Computed values

LDA gives orthorhombic CoNiCu₃ in Imm2, orthorhombic a net magnetic moment of 0.35 μB per atom. GW (G0W0@PBEsol) gives orthorhombic Ca₃SnF₂ in Cmcm, orthorhombic (external pressure of 1 GPa) a computed band gap of 1.68 eV.